Calculated properties

Crystal, Symmetry, Method, Real dielectric function ε1(633 nm), ε2 at 633 nm
orthorhombic Pt2RuLa4, Pbam, r2SCAN, 1.6, 17
YCo3B2, P6/mmm, r2SCAN, -1.1, 20
hexagonal GaAuLa, P-6m2, r2SCAN, -0.72, 17
Ag2Ga6Al, R3, r2SCAN, -39, 29
orthorhombic NiFe2, Cmcm, r2SCAN, -3.3, 19
tetragonal Ni2CoHf3, P4/mmm, r2SCAN, 2.3, 13
Zr4Fe5Al, P4/mmm, r2SCAN, 1.9, 25
tetragonal WNb4Ge3, I4/mcm, r2SCAN, 3.8, 26
tetragonal Sn3Zn4AuSr2, P-4m2, r2SCAN, 9.0, 24
tetragonal CoScBN, P4/nmm, r2SCAN, 3.7, 14
DyIr2Si2, P4/nmm, r2SCAN, -1.0, 17
tetragonal RhNb2Zr2, I4/mmm, r2SCAN, -6.2, 27
orthorhombic Ir4RhTi, Cmmm, r2SCAN, -6.2, 43
tetragonal SnRu5Zr4, P4/mmm, r2SCAN, 8.3, 21
Ba2NiZn6, P-3m1, r2SCAN, -6.8, 13
trigonal Al8ScY3, P3m1, r2SCAN, 3.3, 29